Formula; Case; Theory; Remark; Result
amorphous Ga-Zn oxide (Ga:Zn = 5:1); "O atom (neighbours Zn at 1.94 Å (which has 4 O), Ga at 1.96 Å (5 O), Ga at 2.06 Å (4 O), Zn at 2.16 Å (4 O); 3.0 Å from the defect) at an O vacancy holding two H (charge +1; as one H on metal and a hydroxyl; the missing O was bonded to 3 Ga; nearest metals Ga at 1.8 Å, Ga at 1.9 Å, Ga at 2.3 Å, Zn at 2.8 Å and Ga at 3.0 Å)"; HSE06 on r²SCAN geometries; "a learned potential made the glass; this form is never the stable one in HSE06"; "s-projected atomic spin population (PAW sphere) 0.010 electrons; p-orbital spin population in the atom's PAW sphere 0.065 electrons"
am-InGaZnO4; "O atom (neighbours Ga at 1.85 Å (which has 4 O), In at 2.12 Å (5 O), In at 2.19 Å (4 O); 3.22 Å from the defect) at an O vacancy (charge +1; the missing O was bonded to 1 In and 3 Zn; nearest metals Zn at 1.9 Å, Zn at 2.0 Å, In at 2.2 Å, Zn at 2.4 Å and Ga at 3.4 Å)"; DFT (r2SCAN); "a learned potential made the glass; it may ionize in a larger cell; this form is never the stable one in HSE06"; "s-projected atomic spin population (PAW sphere) 0.011 electrons; p-orbital spin population in the atom's PAW sphere 0.037 electrons"
In-Ga-Zn oxide (amorphous, 1:1:2 metal atomic ratio); "In atom (neighbours O at 2.11, 2.14, 2.16, 2.21, 2.27 and 2.29 Å; nearest metal Zn at 2.85 Å; 3.87 Å from the defect) at interstitial H (charge 0; as H on metal; nearest metals Zn at 1.7 Å, Zn at 2.3 Å, In at 2.7 Å, Ga at 2.7 Å and Zn at 3.0 Å)"; LAK on r²SCAN geometries; "a learned potential made the glass; this form is never the stable one in HSE06"; "s-projected atomic spin population (PAW sphere) -0.001 electrons; p-orbital spin population in the atom's PAW sphere -0.001 electrons; l = 2 spin population in the atom's PAW augmentation sphere 0.001 electrons"
In-Ga-Zn oxide (amorphous, 4:1:1 metal atomic ratio); "O atom (neighbours In at 2.11 Å (which has 4 O), In at 2.11 Å (5 O), In at 2.24 Å (5 O); 2.19 Å from the defect) at an O vacancy holding one H (charge 0; as H on metal; the missing O was bonded to 2 In, 1 Ga and 1 Zn; nearest metals Zn at 1.9 Å, In at 1.9 Å, Zn at 2.7 Å, In at 2.7 Å and In at 3.5 Å)"; DFT (r2SCAN); "a learned potential made the glass; it may ionize in a larger cell; this form is never the stable one in HSE06"; "s-projected atomic spin population (PAW sphere) 0.006 electrons; p-orbital spin population in the atom's PAW sphere 0.093 electrons"
amorphous oxide of Ga and Zn in the atomic ratio 1:1; "O atom (neighbours Ga at 1.83 Å (which has 3 O), Ga at 1.86 Å (4 O), Zn at 1.94 Å (4 O); 5.49 Å from the defect) at an O vacancy holding one H (charge 0; as H on metal; the missing O was bonded to 3 Ga; nearest metals Ga at 1.8 Å, Ga at 1.9 Å, Ga at 2.3 Å, Zn at 3.1 Å and Zn at 3.2 Å)"; DFT (r2SCAN); "a learned potential made the glass; this form is never the stable one in HSE06"; "s-projected atomic spin population (PAW sphere) 0.005 electrons; p-orbital spin population in the atom's PAW sphere 0.091 electrons"
amorphous In-Ga-Zn oxide (In:Ga:Zn = 2:1:3); "H atom (neighbours Zn at 1.71 Å (which has 3 O), Zn at 1.78 Å (4 O), Zn at 2.05 Å (4 O); nearest O at 2.52 and 2.60 Å) at interstitial H (charge 0; as H on metal; nearest metals Zn at 1.7 Å, Zn at 1.8 Å, Zn at 2.1 Å, Zn at 3.5 Å and Ga at 3.5 Å)"; LAK on r²SCAN geometries; "a learned potential made the glass; the structure isn't a minimum in HSE06; this form is never the stable one in HSE06"; s-projected atomic spin population (PAW sphere) 0.103 electrons
amorphous oxide of In and Zn in the atomic ratio 1:3; "O atom (neighbours Zn at 1.93 Å (which has 4 O), Zn at 1.95 Å (3 O), Zn at 1.95 Å (3 O), In at 2.22 Å (5 O); 2.48 Å from the defect) at an O vacancy (charge +1; the missing O was bonded to 1 In and 3 Zn; nearest metals Zn at 2.0 Å, Zn at 2.2 Å, In at 2.4 Å, Zn at 2.8 Å and Zn at 3.4 Å)"; DFT (r2SCAN); "a learned potential made the glass; it may ionize in a larger cell; this form is never the stable one in HSE06"; "s-projected atomic spin population (PAW sphere) 0.008 electrons; p-orbital spin population in the atom's PAW sphere 0.053 electrons"
amorphous Ga-Zn oxide (Ga:Zn = 1:5); "Zn atom (neighbours O at 1.92, 1.96, 1.97 and 2.06 Å; nearest metal Zn at 2.77 Å; 4.67 Å from the defect) at an O vacancy (charge +1; the missing O was bonded to 4 Zn; nearest metals Zn at 1.8 Å, Zn at 2.0 Å, Zn at 2.2 Å, Zn at 2.7 Å and Zn at 3.6 Å)"; DFT (r2SCAN); "a learned potential made the glass; this form is never the stable one in HSE06"; "s-projected atomic spin population (PAW sphere) 0.002 electrons; p-orbital spin population in the atom's PAW sphere 0.002 electrons; l = 2 spin population in the atom's PAW augmentation sphere 0.001 electrons"
In-Ga-Zn oxide (amorphous, 2:3:1 metal atomic ratio); "In atom (neighbours O at 2.05, 2.09, 2.17, 2.22 and 2.23 Å; nearest metal Ga at 3.08 Å; 4.29 Å from the defect) at an O vacancy (charge +1; the missing O was bonded to 2 Ga and 1 Zn; nearest metals Ga at 1.8 Å, Ga at 1.8 Å, Zn at 2.7 Å, Ga at 3.5 Å and Zn at 3.5 Å)"; DFT (r2SCAN); "a learned potential made the glass; this form is never the stable one in HSE06"; "s-projected atomic spin population (PAW sphere) -0.001 electrons; p-orbital spin population in the atom's PAW sphere -0.002 electrons; l = 2 spin population in the atom's PAW augmentation sphere 0.000 electrons"
In-Ga-Zn oxide (amorphous, 1:2:1 metal atomic ratio); "O atom (neighbours Ga at 1.89 Å (which has 5 O), Ga at 1.98 Å (5 O), In at 2.16 Å (5 O); 2.41 Å from the defect) at interstitial H (charge 0; as H on metal; nearest metals Ga at 1.7 Å, Ga at 2.7 Å, In at 2.9 Å, Ga at 3.0 Å and Ga at 3.1 Å)"; DFT (r2SCAN); "a learned potential made the glass; this form is never the stable one in HSE06"; "s-projected atomic spin population (PAW sphere) 0.003 electrons; p-orbital spin population in the atom's PAW sphere 0.070 electrons"
In-Ga-Zn oxide (amorphous, 1:4:1 metal atomic ratio); "Ga atom (neighbours O at 1.89, 1.93, 1.98 and 2.18 Å; nearest metal Ga at 2.68 Å; 5.16 Å from the defect) with the most spin in its sphere at an O vacancy holding one H (charge 0; as H on metal; the missing O was bonded to 2 Ga; nearest metals Ga at 1.8 Å, Ga at 2.5 Å, Zn at 2.7 Å, Ga at 2.8 Å and Zn at 3.0 Å)"; DFT (r2SCAN); "a learned potential made the glass; this form is never the stable one in HSE06"; "s-projected atomic spin population (PAW sphere) 0.137 electrons; p-orbital spin population in the atom's PAW sphere 0.094 electrons; l = 2 spin population in the atom's PAW augmentation sphere 0.005 electrons"
am-Ga2O3; "O atom (neighbours Ga at 1.86 Å (which has 4 O), Ga at 1.93 Å (5 O), Ga at 2.02 Å (5 O); 2.68 Å from the defect) at an O vacancy holding one H (charge 0; as H on metal; the missing O was bonded to 3 Ga; nearest metals Ga at 1.4 Å, Ga at 1.8 Å, Ga at 2.6 Å, Ga at 3.4 Å and Ga at 3.5 Å)"; HSE06 on r²SCAN geometries; "a learned potential made the glass; this form is never the stable one in HSE06"; "s-projected atomic spin population (PAW sphere) 0.010 electrons; p-orbital spin population in the atom's PAW sphere 0.113 electrons"